Calculated properties

gas-phase formation of Al(NH₂)₂F and HF from Al(NH₂)F₂ and NH₃ by protonolysis by ωB97X-D3(BJ) → d(Al-F) for the reacting bond of reactant 1 1.65 Å, Mayer's bond order for the reacting aluminum-fluorine bond in the first-listed reactant 1.11, Hirshfeld partial charge on the Al atom of the first reactant 0.75 e, H–N bond length (reacting bond, second reactant) 1.01 Å, Mayer bond order (MBO) of the reactive H–N bond in the second reactant 1.00